Computed values

| Compound | Symmetry | Case | Theory | Calculated band gap [eV] | expt. |
|---|---|---|---|---|---|
| cubic cesium auride | Pm-3m | -2.25% uniaxial strain along [111] | GGA-PBE | 1.01 | unstrained CsAu (CsCl type, Pm-3m): optical gap 2.6 eV (298 K) |
| rhombohedral thallium bismuth telluride | R-3m | - | r2SCAN meta-GGA | 0.66 | - |
| tetragonal In2NSb | P-4m2 | - | HSE03 | 0.00 | - |
| tetragonal Ca2PdO2Cl2 | I4/mmm | on the lattice of Ca2CuO2Cl2 | MS2 | 0.00 | - |